r2SCAN+rVV10 predicts that AlCl3 adsorbed on a full inhibitor layer of (dimethylamino)trimethylsilane (bound by SiMe3(NMe2) → SiC5H14N* + ½ H2; 2.0 per nm²) on bare Mo(110) (1.54 nm² cell) (remark: the inhibitors move aside, over an unknown barrier) has a nearest-neighbor distance from the molecule's Cl to surface Mo of 2.59 Å, a nearest-neighbor distance from the molecule's Al to surface Mo of 2.68 Å, a height of the precursor's Al relative to the undisturbed layer's topmost non-H atom of -2.6 Å and a Q_Bader(adsorbate) of -0.79 e.